revTPSS gives CdAlInO<sub>4</sub> (No. 74) (remark: doubtful: it includes the strain energy of another functional's geometry) an energy of mixing from CdIn2O4 and CdAl2O4 in the Fd-3m structure of 31.53 meV/atom.